A-lanthanum oxide, Hf substituting for La paired with Hf substituting for La (HfLa–HfLa), charge -1, spin 1/2, about C1 symmetry, nucleus: La with 7 O at 2.29 to 2.66 Å, 6.62 Å from the atom with the most spin; DD-PBE0 on HSE06 geometries (remark: this charge is never the stable one; the cell is far too small for this state; the isotropic part lacks core polarization); ¹³⁹La isotropic hyperfine coupling constant: 22.8 MHz; b(¹³⁹La) (A∥ = a_iso + 2b): -0.42 MHz
SiH2CH3 adsorbed on Ru/Si-terminated CsCl-type RuSi(110) precovered with 16.5 Ru per nm², slab cell with a surface area of 0.97 nm²; rev-vdW-DF2 (remark: the program warned about an electronic state); shortest interfacial Si–Ru bond, adsorbate Si to surface Ru: 2.37 Å; shortest interfacial H–Ru bond, adsorbate H to surface Ru: 1.68 Å; d(C–H) in the adsorbate: 1.10 Å; d(C–Si) in the adsorbate: 1.88 Å; maximum Si-H bond length within the adsorbate: 1.80 Å
OH⁻/N(CH3)4⁺ etching of the Si-H bond of the SiH(GeH3)2-H cluster (model for SiGe) in water, reactants plus 3 explicit H2O, preformed etchant complex conc. 1 M, associative mechanism; ωB97M-V/SMD//B3LYP-D4 (remark: this method missed its lab check; the change with temperature is unreliable; rough, as its top isn't a saddle); largest free energy barrier at 80 °C measured from the reactants or any preceding minimum: 71.0 kJ mol⁻¹; log10(k_Eyring/s⁻¹) per bond at 80 °C with 1 mol/L pre-associated etchant: 2.4
elementary step cyclo[CH(SiI2)CHCHCHCH]_ads → cyclo[CH(SiI)CHCHCHCH]_ads + I_ads at the Si-terminated Mo5Si3(110) surface; harmonic transition-state theory on rev-vdW-DF2 (remark: this method missed its lab check on barriers; a bond is so stretched that an adsorbate may be little more than its pieces; only an estimate, as no saddle converged); log10(k_rev/s⁻¹) at 300 °C, per site at unit coverages: 3.9
bixbyite scandium oxide, Mg substituting for Sc (MgSc), on Sc bonded to 6 O at 2.12 Å on average, magnetization 1 μB per cell at charge 0 and 0 μB per cell at charge -1, not the lowest-energy form at charge -1; HISS (remark: the same atoms are lower as another defect); mass-weighted lattice relaxation ΔQ between the 0 and -1 charge states: 2.29 amu^½ Å; ΔR_max between charge states 0 and -1: 0.23 Å
Si on C's site near the interface of SiO2 on 4H-SiC(1-100), 5.6 Å into the 4H-SiC from interface 1, at a site bonded to 4 Si; HSE06 hybrid DFT (remark: one site in one model; shallow levels aren't counted); stable charge state at the VBM of 4H-SiC: 1 e; stable charge q for a Fermi energy at the 4H-SiC conduction-band edge: 0.00 e
OsAl (Pm-3m), free-standing 0.83 nm diameter [100] nanowire, 12 atoms per repeat, as Al6Os6, 300 K, current along the wire, by projection on atomic spheres; r2SCAN meta-GGA (remark: magnetic here, unlike the bulk, perhaps spuriously; functionals differ widely on its moments; its moments gain little, and may vanish with more k-points); relative contribution of under-coordinated atoms to the ballistic conductance: 77.0 %
gaseous BHI2, name: diiodoborane; binary-encounter-Bethe (BEB) theory on G0W0 levels//ωB97X-D3(BJ) (remark: not checked against measurements); total electron ionization cross section at 70 eV: 13.0 Å²; total electron ionization cross section at 100 eV: 11.9 Å²; total electron ionization cross section at 200 eV: 8.58 Å²; total electron ionization cross section at 500 eV: 4.69 Å²; total electron ionization cross section at 1000 eV: 2.76 Å²
the reaction CH4* → CH3* + H* on Al-terminated Al3Ti(110) precovered with 8.6 CH3 per nm², 1.4 nm² cell; harmonic transition-state theory on RPBE//rev-vdW-DF2 (remark: the layer has a lower arrangement that the search missed; the surface itself rearranges; counts from the reactant's rearranged layer; the top may be too high, as its layer is in a higher form than the reactant's; the layer is metastable); log10 of the probability of reaction per impinging gas molecule at 300 °C, provided the layer does not block it: -33.6
MoCl5 adsorbed on the hydroxylated bixbyite In2O3 (111) surface (3.4 bridging OH nm⁻²), coverage 0.56 per nm², reacted: split into MoOCl4 (with O from the surface, on In and O) and Cl (on In), 1 Mo-Cl bond opened; HSE06-D3//r²SCAN+rVV10 (remark: not checked against measurements; other products may be lower); reactive adsorption energy from the gas (negative if exothermic): -4.63 eV
Si dangling bond with one O and two Si back-bonds near the interface of SiO2 on Si(001) (model 3), 0.7 Å into the Si from interface 2, total charge 0, reaction: Si-H + HF → Si-F + H2; r²SCAN+rVV10 + transition-state theory with a kT/h prefactor (remark: one path at one site in one model; an end point may not be fully relaxed; the path dips below its end; the products have a lower arrangement; not checked against measurements); log10 of the ZPE-corrected reverse rate constant in s⁻¹ at 125 °C: -4.9; log10 of the ZPE-corrected reverse rate constant in s⁻¹ at 400 °C: 2.6
planar-constrained hexagonal h-ZnO with 8.33% of the cations replaced by Ca, pinned to the wurtzite polymorph's (0001) surface mesh, biaxial in-plane strain of 0%, cation disorder from a single Zn44Ca4O48 SQS; DFT-LDA (remark: not checked against measurements); lattice parameter a: 3.231 Å; c: 4.844 Å
gaseous SiBr(OMe)3, name: bromotrimethoxysilane; binary-encounter-Bethe (BEB) theory on G0W0 levels//ωB97X-D3(BJ) (remark: not checked against measurements); Maxwellian electron-impact ionization rate coefficient at Te = 2 eV: 3.4e-16 m³/s; Maxwellian electron-impact ionization rate coefficient at Te = 3 eV: 3.3e-15 m³/s; Maxwellian electron-impact ionization rate coefficient at Te = 5 eV: 2.4e-14 m³/s; Maxwellian electron-impact ionization rate coefficient at Te = 10 eV: 1.3e-13 m³/s
decomposition of adsorbed Al(acac)(N(CH3)2)2 to adsorbed Al(acac)(N(CH3)2) and adsorbed N(CH3)2 on the Al/Ru-terminated (110) surface of RuAl, acac: acetylacetonate; r²SCAN+rVV10//rev-vdW-DF2 (remark: the same calculation in rev-vdW-DF2 missed its lab check; the slab's lower magnetic state isn't used); energy barrier for the surface reaction from the adsorbed initial state: 1.00 eV; ETS relative to the gas-phase reactant: -2.36 eV
aqueous oxidation of the Si-P bond of SiH2(OH)-PH2 (a cluster model of phosphorus-doped silicon) by H2O2 with HF, alternative pathway (not the lowest found), stepwise oxidation, +3 explicit H2O, 1 M etchant preassociated; ωB97M-V/SMD//B3LYP-D4 (remark: this method missed its lab check); largest free energy barrier at 25 °C measured from the reactants or any preceding minimum: 111.9 kJ mol⁻¹
α-AlF3(01-12) at its sixfold site, reaction Al* + 3 F* + CH3CN(g) → Al vacancy + AlF3(CH3CN)(g) at a top Al atom (originally bonded to 6 F), 1.92 nm² cell; ωB97M-V//r²SCAN+rVV10 (remark: not checked against measurements); overall ΔE per removed atom: 4.12 eV
GaN capped with SiO2 on its polar surfaces, N atom (bonded to 3 Ga at 1.93 to 1.98 Å and 1 Ge at 1.99 Å; bonded to the added Ge; 1.4 Å into the GaN from the interface at the Ga face (0001) of GaN) at a Ga dangling bond (backed by three N) with Ge in place of the Ga (charge 0; 0.4 Å into the GaN from the interface at the Ga face (0001) of GaN) in a stack; PBEsol ΔSCF on HSE06 geometries (remark: atoms' shifts narrowly missed their lab check; one small model of the interface); N 1s core-level shift (CLS) referenced to the same atom in the defect-free cell: -0.05 eV; initial-state contribution to the N 1s core-level shift relative to the same atom without the defect: 0.09 eV; screening part of the defect-induced N 1s core-level shift (same atom, with vs. without the defect): -0.14 eV
boron phosphide (F-43m, cubic), sheared along [1-10] on (111), cell otherwise free to relax; r2SCAN meta-GGA; τ_true(γ = 1.4%): 2.22 GPa; τ_true(γ = 3.5%): 5.53 GPa; τ_true(γ = 7%): 10.9 GPa; τ_true(γ = 10.5%): 16.0 GPa; τ_true(γ = 14%): 20.4 GPa; τ_true(γ = 17.5%): 23.7 GPa
palladium (Fm-3m, cubic), He_i diffusion; RPBE + harmonic transition-state theory on rescaled r²SCAN geometries and vibrations (remark: not checked against measurements; run without spin, though r2SCAN would give the crystal moments; rough, as the barrier is comparable to kT; most of the impurity would be trapped at vacancies, so a measured diffusivity would be lower); log₁₀[D(100 °C)/(m² s⁻¹)]: -8.2; log₁₀[D(400 °C)/(m² s⁻¹)]: -8.0; log₁₀[D(800 °C)/(m² s⁻¹)]: -8.0; diffusion Ea (local Arrhenius slope, 400 °C): 0.01 eV; log₁₀ of the diffusivity prefactor in m²/s at 400 °C: -8.0
vitreous GeSe, reaction Ge-Se + NH3 → Ge-NH2 + H-Se of one molecule with one Ge-Se bond, at one 2.4 Å bond picked as typical, with the attacked Ge bonded to 2 Se and 2 Ge, and the leaving Se to 2 Ge at an angle of 94° to the bond, at the transition state; r²SCAN+rVV10 (remark: a learned potential made the glass; other bonds change too; a higher saddle may lie on the way); imaginary frequency (rest of the glass fixed): 454 cm⁻¹; interatomic distance from the attacked Ge center to the leaving-group Se: 4.18 Å; distance between the attacked Ge and the N of the molecule: 1.86 Å; distance between the N of the molecule and the transferred H: 1.96 Å; distance between the leaving Se and the transferred H: 1.49 Å
a-Si:H with 10 at.% H (H12Si108 model), reaction Si-H + HBr → Si-Br + H2 of one molecule with one Si-H bond, one 1.49 Å Si–H bond picked for a low transition state, attacked Si bonded to H at 1.49 Å and Si at 2.37, 2.42 and 2.48 Å, leaving H bonded to 1 Si; r²SCAN+rVV10 (remark: a learned potential made the glass; some cells of the glass have a lower form); zero-point correction ΔE_ZPE for the intact molecule adjacent to the bond before reaction (vs. isolated molecule and pristine glass): 0.04 eV; ZPE correction to the reaction energy (relative to the free gas and the empty glass, by-product removed to the gas phase): -0.07 eV
cubic indium phosphide (F-43m, cubic), Ti substituting for In (TiIn), M_tot = 0 μ_B at q = +1, M_tot = 1 μ_B at q = 0; DD-r²SCAN + one-dimensional multiphonon theory with HSE06 coupling (remark: depends on where the coupling is taken; such values missed their lab check badly, and real capture can be far faster); hole-capture cross section of the 0 charge state at 300 K, direct multiphonon process: 1.6e-23 cm²
GaF3(01-12) with one added GaF3 unit, ligand transfer F* + Si(CH3)4 → CH3* + SiF(CH3)3, which hands CH3 to the added Ga atom (originally bonded to 6 F), 2.01 nm² slab cell; rev-vdW-DF2//r²SCAN+rVV10 (remark: r2SCAN+rVV10 missed its lab check on barriers; a higher saddle may lie on the way; a surface atom is also pulled from its site; the barrier may be largely the molecule's release from another site; the saddle covers only part of the step; the saddle may be that of another motion); energy barrier from the adsorbed state: 1.20 eV; TS energy relative to separated reactants: 0.34 eV; reverse reaction barrier with the products still adsorbed: 2.46 eV
the reaction Ir(C2H4)2Cp(g) + 9/4 H2O(g) → Ir(s) + 7/8 CpH(g) + 7/4 C2H4(g) + 9/8 CO2(g) + 21/8 H2(g); RPBE//rev-vdW-DF2 (remark: this method missed its lab check, putting depositions too far uphill); ZPE-uncorrected reaction energy (electronic energies only): 0.52 eV; reaction free energy at 200 °C with each gas at 1 bar: -2.03 eV; reaction free energy at 300 °C with each gas at 1 bar: -2.44 eV; reaction free energy at 400 °C with each gas at 1 bar: -2.86 eV